Simulation summary

compound & symmetry & theory & bulk modulus [GPa] \\
\hline
Sr$_{2}$BaTe$_{3}$ & C2/c, no. 15 & PBEsol & 34 \\
Cr4Fe5 & I4/mmm & MEAM (force field) & 181 \\